Computed values

At the WC level, Sn<sub>6</sub>CuCo<sub>5</sub> (P-3m1, no. 164) shows a near-Fermi-level density of states (DOS, window half-width ≈ 0.4 eV) of 0.808 states/eV per atom.

At the rev-vdW-DF2 level, WMo3N4 (P-1) shows a near-Fermi-level density of states (DOS, window half-width ≈ 0.4 eV) of 0.439 states/eV per atom.

At the DFT (PBEsol) level, Mg3PdAu8 (P-4m2) (on the lattice of Mg3PdCu8) shows a near-Fermi-level density of states (DOS, window half-width ≈ 0.4 eV) of 0.252 states/eV per atom.

According to DFT (r2SCAN), Ta3Si (P42/n) (+1.6% uniaxial strain along [001]) has a near-Fermi-level density of states (DOS, window half-width ≈ 0.4 eV) of 0.527 states/eV per atom, an energy relative to the unstrained structure of 3.135 meV atom⁻¹ and a uniaxial stress σ (positive in tension) of 3.789 GPa.

At the DFT (PBE) level, VNiTe<sub>4</sub> (P2<sub>1</sub>/m, no. 11) (-1.2% [010] uniaxial strain) shows a near-Fermi-level density of states (DOS, window half-width ≈ 0.4 eV) of 0.556 states/eV per atom.

At the WC level, Al<sub>4</sub>NiCo<sub>2</sub>Mn (Pmmm, no. 47) (Pmmm-ordered) shows a near-Fermi-level density of states (DOS, window half-width ≈ 0.4 eV) of 0.520 states/eV per atom, a spin polarization P close to the Fermi level of -25.97 % and a largest on-site spin moment of 1.296 μB.

According to DFT (PBEsol), Pt<sub>7</sub>IrGe<sub>2</sub>Si<sub>6</sub> (Pm, no. 6) has a near-Fermi-level density of states (DOS, window half-width ≈ 0.4 eV) of 0.255 states/eV per atom.

At the DFT (r2SCAN) level, Ni<sub>3</sub>PdRu<sub>4</sub>Si<sub>4</sub> (Pm, no. 6) (uniaxial strain ∥ [010]: +1%, transverse dimensions constant) shows a near-Fermi-level density of states (DOS, window half-width ≈ 0.4 eV) of 0.678 states/eV per atom, an energy relative to the unstrained structure of 1.351 meV atom⁻¹ and a uniaxial stress σ (positive in tension) of 3.733 GPa.